First-principles data

When Pd (Fm-3m) (-1.6% biaxial strain in the (110) plane) is calculated with WC, the density of states within about 0.2 eV of the Fermi level is 2.196 states/eV per atom, the mean Fermi velocity is 2.985 10⁵ m/s, the Drude plasma energy (mean over directions) is 7.446 eV and the resistivity times mean free path, ρλ (mean over directions) is 4.138 10⁻¹⁶ Ω m². Experimentally, unstrained Pd (Fm-3m) has a plasma energy of 5.67 eV (from infrared Drude fit, optical).
When hexagonal Zr2GeN (P6_3/mmc, #194) is calculated with hybrid DFT (HSE06), the density of states within about 0.2 eV of the Fermi level is 0.331 states/eV per atom, the shear modulus (Hill average) is 84.97 GPa, the Young's modulus (Hill average) is 218.6 GPa, the elastic constant C11 is 245.4 GPa, the elastic constant C12 is 121.3 GPa and the elastic constant C13 is 130.0 GPa.
When Si5CGe4 (I-4m2) (at 3 GPa) is calculated with r2SCAN+SOC, the density of states within about 0.2 eV of the Fermi level is 0.031 states/eV per atom.
When Sc3Ir2Zn (P4/mmm) is calculated with DFT (r2SCAN) (remark: doubtful), the density of states within about 0.2 eV of the Fermi level is 0.274 states/eV per atom.
When monoclinic intermetallic CuAl5 (P2/m, #10) is calculated with DFT (LDA), the density of states within about 0.2 eV of the Fermi level is 0.375 states/eV per atom.
When orthorhombic intermetallic ZrIrCu (Cmcm, #63) (20 GPa) is calculated with TM, the density of states within about 0.2 eV of the Fermi level is 0.569 states/eV per atom.
When tetragonal LaAg2GeSi (I4mm, #107) is calculated with rev-vdW-DF2, the density of states within about 0.2 eV of the Fermi level is 0.260 states/eV per atom.
We ran optB88-vdW on tetragonal intermetallic Ti3Mo2Cu (P4/mmm, #123) and found that its density of states within about 0.2 eV of the Fermi level is 1.133 states/eV per atom.
We ran DFT (r2SCAN) on TaZrC2 (Pmmn) and found that its density of states within about 0.2 eV of the Fermi level is 0.262 states/eV per atom.
We ran DFT (PBEsol) on AgAl7 (Fmmm) and found that its density of states within about 0.2 eV of the Fermi level is 0.354 states/eV per atom.
When monoclinic zirconium tungsten sulfide Zr2WS6 (C2/m, #12) is calculated with DFT (LDA), the density of states within about 0.2 eV of the Fermi level is 0.496 states/eV per atom.
We ran DFT (PBEsol) on trigonal intermetallic La2Pd3NiAl2 (P3m1, #156) and found that its density of states within about 0.2 eV of the Fermi level is 0.574 states/eV per atom, its shear modulus (Hill average) is 34.22 GPa, its Young's modulus (Hill average) is 91.27 GPa, its elastic constant C11 is 160.7 GPa, its elastic constant C12 is 78.36 GPa and its elastic constant C13 is 62.63 GPa.
When tetragonal strontium chromium carbide SrCr2C2 (I4/mmm, #139) is calculated with N12, the density of states within about 0.2 eV of the Fermi level is 0.889 states/eV per atom and the largest spin moment on one atom is 0.000 μB.
When hexagonal Hf2GeN (P6_3/mmc, #194) is calculated with r2SCAN+rVV10, the density of states within about 0.2 eV of the Fermi level is 0.330 states/eV per atom.
We ran DFT (r2SCAN) on tetragonal intermetallic Nb2WAu2 (I4/mmm, #139) and found that its density of states within about 0.2 eV of the Fermi level is 0.523 states/eV per atom, its Drude plasma energy (mean over directions) is 3.532 eV, its Drude plasma energy (in the basal plane) is 3.317 eV, its Drude plasma energy (along c) is 3.928 eV, its resistivity times mean free path, ρλ (mean over directions) is 17.61 10⁻¹⁶ Ω m² and its resistivity times mean free path, ρλ (in the basal plane) is 19.32 10⁻¹⁶ Ω m².
When tetragonal intermetallic Ti4RuAg (P4/mmm, #123) is calculated with DFT (PBEsol), the density of states within about 0.2 eV of the Fermi level is 0.593 states/eV per atom, the shear modulus (Hill average) is 74.22 GPa, the Young's modulus (Hill average) is 190.5 GPa, the elastic constant C11 is 281.2 GPa, the elastic constant C12 is 77.24 GPa and the elastic constant C13 is 107.4 GPa.
When orthorhombic intermetallic TaIr (Pnma, #62) is calculated with rev-vdW-DF2, the density of states within about 0.2 eV of the Fermi level is 0.521 states/eV per atom and the energy relative to the P4/mmm structure is 25.64 meV/atom.
When orthorhombic intermetallic Ti3Ru (Immm, #71) is calculated with DFT (PBEsol), the density of states within about 0.2 eV of the Fermi level is 1.095 states/eV per atom, the mean Fermi velocity is 2.766 10⁵ m/s, the shear modulus (Hill average) is 77.66 GPa, the Young's modulus (Hill average) is 200.3 GPa, the Drude plasma energy (mean over directions) is 4.425 eV and the resistivity times mean free path, ρλ (mean over directions) is 8.634 10⁻¹⁶ Ω m².
When orthorhombic intermetallic RuCoAl (Cmcm, #63) (-0.8% biaxial strain parallel to (001)) is calculated with optB88-vdW, the density of states within about 0.2 eV of the Fermi level is 1.044 states/eV per atom, the spin polarisation near the Fermi level is -28.05 % and the largest spin moment on one atom is 1.492 μB.
When rhombohedral ZnMn4S2Te3 (R3m, #160) (in the ZnCd4S2Te3 lattice) is calculated with DFT (PBEsol), the density of states within about 0.2 eV of the Fermi level is 0.419 states/eV per atom, the spin polarisation near the Fermi level is -83.01 % and the largest spin moment on one atom is 4.403 μB.
We ran HSE03 on trigonal intermetallic YScCu2Ga2 (P-3m1, #164) and found that its density of states within about 0.2 eV of the Fermi level is 0.358 states/eV per atom.
We ran DFT (PBEsol) on tetragonal intermetallic SrZrPd2 (P4/mmm, #123) (under biaxial strain of -1.5% in the (001) plane, other dimensions fixed) and found that its density of states within about 0.2 eV of the Fermi level is 0.661 states/eV per atom, its energy relative to the unstrained cell is 5.870 meV/atom and its mean in-plane stress, positive in tension is -3.005 GPa.
We ran rVV10 on hexagonal SnSTe (P6_3mc, #186) (uniaxial strain ∥ [1-100]: +1%) and found that its density of states within about 0.2 eV of the Fermi level is 0.399 states/eV per atom, its energy relative to the unstrained cell is 0.075 meV/atom and its uniaxial stress, positive in tension is 0.186 GPa.
When tetragonal strontium iridium arsenide SrIr2As2 (I4/mmm, #139) is calculated with hybrid DFT (HSE06), the density of states within about 0.2 eV of the Fermi level is 0.327 states/eV per atom.